r²SCAN ΔSCF gives amorphous InGaZnO4 (defect-free, quenched sample 6) (remark: such values missed their lab check; a learned potential made the glass) a shift in the average binding-energy separation (O 1s minus In 3d) with respect to crystalline In2O3 of 0.17 eV, a change in mean [BE(O 1s) − BE(Ga 2p)] vs. crystalline β-Ga2O3 of -0.24 eV and a shift in the average binding-energy separation (O 1s minus Zn 2p) with respect to crystalline ZnO of -0.40 eV.